Computed values

With vdW-DF3-opt2, we obtain for BaCu₂Si [Pmmn] an electronic DOS in a window of about ±0.2 eV centered on the Fermi energy of 0.391 states/eV per atom.
With r²SCAN, we obtain for a Nb-on-Ti substitution in Zr₅Ti₂N₇ [I4/mmm] (10% Nb) a unit-cell edge length a of 3.190 Å, a c-axis lattice parameter of 31.54 Å, a doped-site bond distance d_avg, averaged over the 6 nearest neighbours of 2.303 Å and a volume change per atom of 0.242 %.
With PBEsol, we obtain for a Cu-on-Fe substitution (next to 4 Fe and 8 Ni) in Fe₃Ni₅ [Cmmm] (1 in 12) a ΔE_sub of 0.2 eV.
With PBEsol, we obtain for a (001)-oriented surface of VW [Imma] (13.0 Å film) an electron work function of 4.9 eV.
Calculations on YZnSn₂ [P4/nmm] with rVV10 (remark: doubtful: it includes the strain energy of another functional's geometry) yield an E_f of -0.4 eV per atom.
With MACE-MPA-0 (machine-learned potential), we obtain for Co₃Ni [Pmmn] a G_Hill of 102.5 GPa, a Hill-averaged Young's modulus of 265.0 GPa, a νH of 0.292, an aggregate compressional wave velocity VP of 6.246 km/s, a polycrystalline shear wave velocity of 3.383 km/s and an elastic-constant Debye temperature TD of 506.7 K.
With HSE06, we obtain for ScCuGe [P-62m] a theoretical band-gap energy of 0.0 eV.
Calculations on a Mn-on-Ni substitution in NbNi₂Zn₃ [P4/mmm] (1 in 8) with PBEsol yield an electronic DOS in a window of about ±0.4 eV centered on the Fermi energy of 0.581 states/eV per atom, a spin polarisation in the vicinity of the Fermi level of -9.62 % and a largest on-site spin moment of 3.196 μB.